SevenNet-0+D3(BJ) (machine-learned potential) predicts that a Li2MnO6Te(100) slab (space group C2, #5) (7.1-Å-thick slab) has a surface energy of 1.3 J/m². DFT (LDA) predicts that an ordered CaMg1.5Zn0.5(10-10) slab (space group P63/mmc, #194) (5.3-Å-thick slab) has a work function of 3.0 eV. PBEsol+DMFT predicts that MnPdCo5Ni (space group Amm2) has a calculated band gap of 0.0 eV. DFT-HSE06 predicts that a Mo3TaTi2(110) slab (space group P4mm, #99) (8.9-Å-thick slab) has a work function of 4.7 eV.